Simulation summary

With r2SCAN+rVV10, we obtain for a neutral Zn interstitial in Sr3Zn8Ga3 (P-1) (28-atom cell) a density of states within about 0.4 eV of the Fermi level of 0.364 states/eV per atom.
With rMS-RPBEl, we obtain for RhTi<sub>2</sub> (I4/mmm) a density of states within about 0.4 eV of the Fermi level of 0.582 states/eV per atom.